Q: What does harmonic transition-state theory on optB88-vdW//rev-vdW-DF2 give for the loss of one O atom from adsorbed MoO2I2 to the Mo(321) surface, leaving MoOI2* and O*, at a boron precoverage of 16.2 atoms per nm² (slab cell with a surface area of 1.11 nm²) (remark: the same calculation in rev-vdW-DF2 missed its lab check on clean surfaces' barriers; the saddle has no imaginary mode on a rigid slab; the surface itself rearranges; the search may have missed a lower arrangement of the layer; may be too fast, as any rise to the separated fragments isn't counted)?
A: The log10 of the reaction probability per gas-surface collision at 300 °C is 0.0.

Q: What does LAK on r²SCAN geometries give for a Zn atom (bonded to 4 O at 1.89 to 2.06 Å) in a-InGaZnO (In:Ga:Zn = 1:3:6) (defect-free, melt-quenched sample 5) (remark: such values missed their lab check; a learned potential made the glass)?
A: The nuclear quadrupole coupling constant C_Q of ⁶⁷Zn is 25.5 MHz.

Q: What does PBEsol + harmonic transition-state theory on rescaled r²SCAN geometries and vibrations give for He migration by the interstitial mechanism in Ta (Im-3m) (remark: not checked against measurements; rough, as the barrier is comparable to kT)?
A: The log₁₀ D (D in m²/s) at 100 °C is -8.5, the log₁₀ D (D in m²/s) at 400 °C is -7.9, the log₁₀ D (D in m²/s) at 800 °C is -7.6, the diffusion E_a (local Arrhenius slope, 400 °C) is 0.10 eV and the base-10 logarithm of the Arrhenius prefactor for diffusion in m²/s at 400 °C is -7.1.

Task: estimate the HISS + one-dimensional multiphonon theory with HSE06 coupling result for In_Si-Ge_Si in Si (silicon) (total magnetic moment 1 μB for q = 0 and 0 μB for q = -1) (remark: from an extrapolated curve; near or past the s-wave limit, so it only shows fast capture; such values missed their lab check badly, and real capture can be far faster).
Answer: hole capture cross-section σ_p at 300 K via direct multiphonon emission, defect charge q = -1 before capture 3.9e-13 cm²